DFT results

[PBE0-D3(BJ)/SMD//B3LYP-D4 with no outer waters] aqueous conversion of [Ru(C2H5O7P2)(OH)(H2O)3]⁻ (octahedral, doublet, ligand bound by 2 phosphoryl O, protonated at alcohol O and phosphoryl O) to [Ru(C2H6O7P2)(OH)2(H2O)2]⁻ (octahedral, doublet, ligand bound by 2 phosphoryl O, protonated at alcohol O and phosphoryl O ×2), balanced by liquid water; ligand, in any protonation state: 1-hydroxyethane-1,1-diphosphonate (remark: not checked against measurements): standard Gibbs energy change at 25 °C = -1.1 kJ/mol
[PBE0-D3(BJ)/SMD//B3LYP-D4 with no outer waters] the aqueous conversion of [Ti(C2H5NO2)(OH)3(H2O)2]⁺ (distorted octahedral, singlet, ligand bound by 1 carboxyl O, protonated at amine N) to [TiO(C2H5NO2)(OH)(H2O)2]⁺ (square pyramidal, singlet, ligand bound by 1 carboxyl O, protonated at amine N), balanced by liquid water; ligand, in any protonation state: glycinate (remark: not checked against measurements): standard Gibbs energy change at 25 °C = 5.5 kJ/mol
[ωB97M-V/SMD//B3LYP-D4 with no outer waters] aqueous conversion of [Ru(C2H7NO)2(H2O)2]³⁺ (octahedral, doublet, ligand bound by 2 alcohol OH and 2 amine N, protonated at coordinated alcohol O ×2) to [Ru(C2H6NO)(C2H8NO)(H2O)3]³⁺ (octahedral, doublet, ligand bound by 1 alcohol O, 1 alcohol OH and 1 amine N, protonated at amine N and coordinated alcohol O), balanced by liquid water; ligand, in any protonation state: ethanolamine (remark: not checked against measurements): standard Gibbs energy change at 25 °C = 15.9 kJ/mol
[r2SCAN-D4/SMD//B3LYP-D4 with no outer waters] aqueous conversion of [In(NH3)3(OH)(H2O)2]²⁺ (octahedral, singlet) to [In(NH3)3(OH)(H2O)]²⁺ (trigonal bipyramidal, singlet), stoichiometry completed with H₂O(l) (remark: not checked against measurements): standard Gibbs energy change at 25 °C = 16.3 kJ/mol